First-principles data

At the GGA-PBEsol level, Ru3Cu2Co7 (P3m1) (on the lattice of Ru3Al2Co7) shows a mean nearest-neighbor separation of 2.457 Å and an average distance from the Cu site to its 12 nearest neighbors of 2.552 Å.
At the HSE level, Cd₂PbSSe₂ (#8) (on the lattice of HgCd2SSe2) shows a mean nearest-neighbor separation of 2.561 Å and an average distance from the Pb site to its 4 nearest neighbors of 2.840 Å.
At the r2SCAN+D3(BJ) level, Bi4Se7S (Cm) (-2.4% uniaxial strain along [010], other dimensions held) shows a mean nearest-neighbor separation of 2.589 Å, a distance from selenium to the closest atom in its first coordination shell of 2.346 Å and a distance from Se to its farthest first-shell neighbor of 2.933 Å.
At the r²SCAN level, WNi2Si3 (Pmc21) (+1.5% biaxial strain in the (100) plane, other dimensions held) shows a mean nearest-neighbor separation of 2.321 Å, a distance from tungsten to the closest atom in its first coordination shell of 2.513 Å and a distance from W to its farthest first-shell neighbor of 2.894 Å.
According to r²SCAN, the Re-Ru compound Re₃Ru (#44) (-3.6% uniaxial strain along [001], other dimensions held) has a mean nearest-neighbor separation of 2.670 Å, a distance from rhenium to the closest atom in its first coordination shell of 2.667 Å and a distance from Re to its farthest first-shell neighbor of 2.739 Å.
At the HSE level, MgPb₄S₃Se₂ (#107) (+1.5% shear strain between [100] and [001]) (remark: doubtful: the cells may differ in a second way, such as a distortion that only some of them made, so their differences needn't come from the stated change) shows a mean nearest-neighbor separation of 2.743 Å, a distance from lead to the closest atom in its first coordination shell of 2.797 Å and a distance from Pb to its farthest first-shell neighbor of 3.393 Å.
At the GGA-PBEsol level, the Mn-Ni-Al compound MnNi₂Al₄ (#166) (on the lattice of MnPt2Al4) shows a mean nearest-neighbor separation of 2.535 Å and an average distance from the Ni site to its 11 nearest neighbors of 2.662 Å.
According to r²SCAN, the Zr-Au-Al compound ZrAu₂Al (#194) (-2.4% biaxial strain in the (0001) plane, other dimensions held) has a mean nearest-neighbor separation of 2.673 Å, a distance from zirconium to the closest atom in its first coordination shell of 2.858 Å and a distance from Zr to its farthest first-shell neighbor of 2.965 Å.
At the rVV10 level, FGaN (#12) (remark: doubtful) shows a mean nearest-neighbor separation of 1.784 Å, a b of 4.973 Å, a lattice parameter c of 9.058 Å and a lattice angle β of the conventional cell of 104.1 °.
According to r²SCAN, stannite copper cadmium tin selenide (#121) (+2.25% shear strain between [100] and [001]) has a mean nearest-neighbor separation of 2.470 Å, a distance from tin to the closest atom in its first coordination shell of 2.579 Å and a distance from Sn to its farthest first-shell neighbor of 2.588 Å.
At the HSE level, NaTiSe4 (P21/c) (+3% biaxial strain in the (010) plane, other dimensions held) shows a mean nearest-neighbor separation of 2.487 Å, a distance from sodium to the closest atom in its first coordination shell of 3.005 Å and a distance from Na to its farthest first-shell neighbor of 3.786 Å.
According to GGA-PBEsol, triiron tetraselenide (Fe₃Se₄) (#176) (on the lattice of Ti3Se4) has a mean nearest-neighbor separation of 2.336 Å and an average distance from the Fe site to its 6 nearest neighbors of 2.508 Å.
According to GGA-PBEsol, zircon-type gadolinium orthovanadate (+1.5% biaxial strain in the (100) plane, other dimensions held) has a mean nearest-neighbor separation of 1.822 Å, a distance from gadolinium to the closest atom in its first coordination shell of 2.336 Å and a distance from Gd to its farthest first-shell neighbor of 2.484 Å.
According to HSE, zirconium gallium fluoride (ZrGa₂F₈) (#12) (on the lattice of TiGa2F8) has a mean nearest-neighbor separation of 1.964 Å and an average distance from the Zr site to its 6 nearest neighbors of 1.998 Å.
At the GGA-PBEsol level, L12 uranium trialuminide (+2.25% uniaxial strain along [001], other dimensions held) (remark: not the ground state) shows a mean nearest-neighbor separation of 2.983 Å, a distance from uranium to the closest atom in its first coordination shell of 2.983 Å and a distance from U to its farthest first-shell neighbor of 3.017 Å.
At the r²SCAN level, niobium palladium silicide (NbPdSi) (#62) (+2.4% biaxial strain in the (010) plane, other dimensions held) shows a mean nearest-neighbor separation of 2.549 Å, a distance from palladium to the closest atom in its first coordination shell of 2.457 Å and a distance from Pd to its farthest first-shell neighbor of 2.542 Å.
According to rev-vdW-DF2, MnSn3O8 (R-3m) (on the lattice of MnPt3O8) has a mean nearest-neighbor separation of 1.988 Å and an average distance from the Sn site to its 6 nearest neighbors of 2.082 Å.
According to HSE06+D3, copper cyanide (CuCN) (#183) (on the lattice of AuCN) has a mean nearest-neighbor separation of 1.427 Å and an average distance from the Cu site to its 2 nearest neighbors of 1.952 Å.
According to GGA-PBEsol, Gadox (gadolinium oxysulphide) (+2.25% biaxial strain in the (11-20) plane, other dimensions held) has a mean nearest-neighbor separation of 2.428 Å, a distance from gadolinium to the closest atom in its first coordination shell of 2.304 Å and a distance from Gd to its farthest first-shell neighbor of 2.328 Å.
According to GGA-PBEsol, the Co-Pd compound CoPd₅ (#189) (spins up-up-down) has a mean nearest-neighbor separation of 2.679 Å.
According to r²SCAN, Al₈AsN₂P₄Sb (#38) (-2.25% uniaxial strain along [001], other dimensions held) has a mean nearest-neighbor separation of 2.152 Å, a distance from phosphorus to the closest atom in its first coordination shell of 2.322 Å and a distance from P to its farthest first-shell neighbor of 2.355 Å.
According to r²SCAN, the Ce-Ir-Al-Ga compound CeIrAl₄Ga₂ (#123) (+2.25% shear strain between [110] and [001]) has a mean nearest-neighbor separation of 2.560 Å, a distance from aluminum to the closest atom in its first coordination shell of 2.507 Å and a distance from Al to its farthest first-shell neighbor of 3.016 Å.
At the r2SCAN+D3(BJ) level, hafnium titanium selenide (Hf₃TiSe₈) (#166) (on the lattice of Hf3TiS8) shows a mean nearest-neighbor separation of 2.574 Å and an average distance from the Se site to its 3 nearest neighbors of 2.596 Å.
At the HSE level, strontium bismuth tin oxide (SrBi₂SnO₆) (#146) (-2.4% biaxial strain in the (10-10) plane, other dimensions held) shows a mean nearest-neighbor separation of 2.142 Å, a distance from bismuth to the closest atom in its first coordination shell of 2.207 Å and a distance from Bi to its farthest first-shell neighbor of 2.590 Å.